compound & symmetry & functional & DOS at the Fermi level [per eV per atom] \\
\hline
monoclinic intermetallic Mg₂Ni₂Al₃ & C2/m & r²SCAN & 0.28 \\
ZrFe2GeC & Cmcm & r²SCAN & 0.30 \\
La8Sb5Se & I-4 & r2SCAN+rVV10 & 1.10 \\
tetragonal intermetallic Hf₃TiPd₁₂ & P4/mmm & r²SCAN & 0.15 \\
tetragonal zirconium titanium zinc carbide Zr₂TiZnC & P4/mmm & r²SCAN & 0.33 \\
hexagonal intermetallic CaMg₂Zn₃ & P6₃/mmc & r²SCAN & 0.38 \\
trigonal intermetallic Sc₂Au₃In & P-3m1 & r²SCAN & 0.53 \\
monoclinic calcium aluminum germanide Ca₃Al₂Ge₄ & C2/m & r²SCAN & 0.36 \\